First-principles data

Compound; Symmetry; Case; Functional; Remark; γ_surf [J/m2]
Al3 Nb1 Pd2; P4/mmm; (1 0 1) face, 11.3 Å film; r²SCAN+SOC; doubtful: it includes the strain energy of another functional's geometry; 1.9
Al1 Cu2 Zr5; I4/mmm; (1 0 0) face, 6.4 Å film; DFT (PBEsol); -; 1.8
Ni7 Ti6; R-3m; (10-11) face, 8.1 Å film; DFT (PBEsol); -; 2.6
LaRhSi2; Cmcm; (001) surface, 8.4 Å film; rev-vdW-DF2; doubtful: it includes the strain energy of another functional's geometry; 1.4
Cu1 In1; I4/m; (1 0 0) face, 14.1 Å film; DFT (r2SCAN); -; 0.9
Fe2 Mn1 Ni1; I4/mmm; (1 0 0) face, 5.2 Å film; DFT (r2SCAN); doubtful: it includes the strain energy of another functional's geometry; 2.0
Au2 Ni1 Sb6; P-31m; (11-20) face, 10.2 Å film; optB88-vdW; doubtful: it includes the strain energy of another functional's geometry; 0.7
Cu2 Ge1 Se1 Te2; Imm2; (0 1 0) face, 12.3 Å film; SCAN+rVV10; doubtful: it includes the strain energy of another functional's geometry; 0.4